DFT results

Within r2SCAN meta-GGA, B₂CNi₂Th [I4/mmm, No. 139] is found to have a worst-axis ρ0λ of 12.0 ×10⁻¹⁶ Ω m². Within r2SCAN meta-GGA, Ag₈Al₂Zn₃ [C2/m, No. 12] is found to have a worst-axis ρ0λ of 18.7 ×10⁻¹⁶ Ω m². AuCaGaY [P4mm, No. 99] was studied in r2SCAN meta-GGA, where its worst-axis ρ0λ equals 26.3 ×10⁻¹⁶ Ω m². Within r2SCAN meta-GGA, AgBa₅Ni [C2/c, No. 15] is found to have a worst-axis ρ0λ of 61.3 ×10⁻¹⁶ Ω m² and a transport spin polarization Pt of 12 %. Within r2SCAN meta-GGA, Ga₃Ir₂NiZr₃ [P6̄2m, No. 189] is found to have a worst-axis ρ0λ of 109 ×10⁻¹⁶ Ω m². Bi₂Si₂Zr₅ [Cmce, No. 64] was studied in r2SCAN meta-GGA, where its worst-axis ρ0λ equals 45.6 ×10⁻¹⁶ Ω m². Within r2SCAN+rVV10, As₂BiCa₄ [I4̄2d, No. 122] is found to have a worst-axis ρ0λ of 36.3 ×10⁻¹⁶ Ω m². Within r2SCAN meta-GGA, Y3Ag4SnS8 [R-3m] is found to have a worst-axis ρ0λ of 123 ×10⁻¹⁶ Ω m². Within r2SCAN meta-GGA, CoZn₂Zr [Cmcm, No. 63] is found to have a worst-axis ρ0λ of 20.0 ×10⁻¹⁶ Ω m². Within r2SCAN meta-GGA, In₂Pd₂Sr [P4/nmm, No. 129] is found to have a worst-axis ρ0λ of 30.3 ×10⁻¹⁶ Ω m². Within r2SCAN meta-GGA, InIr₄MgSc₂ [P4/mmm, No. 123] is found to have a worst-axis ρ0λ of 13.8 ×10⁻¹⁶ Ω m². Within r2SCAN meta-GGA, Sc2CrB6 [Pbam] is found to have a worst-axis ρ0λ of 114 ×10⁻¹⁶ Ω m². Within r2SCAN meta-GGA, Fe₄TaZr₃ [P4/mmm, No. 123] is found to have a worst-axis ρ0λ of 20.1 ×10⁻¹⁶ Ω m². Within r2SCAN meta-GGA, MoRuTi₆ [I4/mmm, No. 139] is found to have a worst-axis ρ0λ of 22.3 ×10⁻¹⁶ Ω m². Within r2SCAN meta-GGA, Cu₂PtSi [Imm2, No. 44] is found to have a worst-axis ρ0λ of 10.2 ×10⁻¹⁶ Ω m². Al₃LaZn [I4̄m2, No. 119] was studied in r2SCAN meta-GGA, where its worst-axis ρ0λ equals 28.6 ×10⁻¹⁶ Ω m². Within r2SCAN meta-GGA, Ni₈PSr₂ [Amm2, No. 38] is found to have a worst-axis ρ0λ of 32.0 ×10⁻¹⁶ Ω m² and a transport spin polarization Pt of 19 %. Within r2SCAN meta-GGA, LiMg₅Sc₂ [I4/mmm, No. 139] is found to have a worst-axis ρ0λ of 14.0 ×10⁻¹⁶ Ω m². Within r2SCAN meta-GGA, MoNi3P2 [Pmc21] is found to have a worst-axis ρ0λ of 64.6 ×10⁻¹⁶ Ω m². Au₂Ca₃Ge₄ [C2/m, No. 12] was studied in r2SCAN meta-GGA, where its worst-axis ρ0λ equals 45.6 ×10⁻¹⁶ Ω m². Within r2SCAN meta-GGA, C₂CuNb₄S [P6̄m2, No. 187] is found to have a worst-axis ρ0λ of 27.4 ×10⁻¹⁶ Ω m². TiFe6Ga [Cmmm] was studied in r2SCAN meta-GGA, where its worst-axis ρ0λ equals 18.5 ×10⁻¹⁶ Ω m² and its transport spin polarization Pt equals 48 %. Within r2SCAN meta-GGA, IrNiZr₂ [Amm2, No. 38] is found to have a worst-axis ρ0λ of 15.5 ×10⁻¹⁶ Ω m². Within r2SCAN meta-GGA, GeMn₄Ni₂Si [P4̄m2, No. 115] is found to have a worst-axis ρ0λ of 22.4 ×10⁻¹⁶ Ω m² and a transport spin polarization Pt of 27 %. OS₂Yb₂ [P2₁/c, No. 14] was studied in r2SCAN meta-GGA, where its worst-axis ρ0λ equals 370 ×10⁻¹⁶ Ω m² and its transport spin polarization Pt equals -76 %. Within r2SCAN+rVV10, Ba2Sr4Sb3O2 [I4/mmm] is found to have a worst-axis ρ0λ of 336 ×10⁻¹⁶ Ω m². LaY2GaC [P4/mmm] was studied in r2SCAN meta-GGA, where its worst-axis ρ0λ equals 116 ×10⁻¹⁶ Ω m². Within r2SCAN meta-GGA, AlCu₂GeS₄ [I4̄2m, No. 121] is found to have a worst-axis ρ0λ of 143 ×10⁻¹⁶ Ω m². Within r2SCAN meta-GGA, Al₃CuMn₂ [P4/mmm, No. 123] is found to have a worst-axis ρ0λ of 17.0 ×10⁻¹⁶ Ω m². Within r2SCAN meta-GGA, HfIn₂Pt₉ [P4/mmm, No. 123] is found to have a worst-axis ρ0λ of 17.9 ×10⁻¹⁶ Ω m². Within r2SCAN meta-GGA, Ca₂Ni₁₅Zn₂ [R3̄m, No. 166] is found to have a worst-axis ρ0λ of 14.8 ×10⁻¹⁶ Ω m² and a transport spin polarization Pt of 56 %. Within r2SCAN meta-GGA, Cr₅Se₈ [C2/m, No. 12] is found to have a worst-axis ρ0λ of 227 ×10⁻¹⁶ Ω m² and a transport spin polarization Pt of 98 %.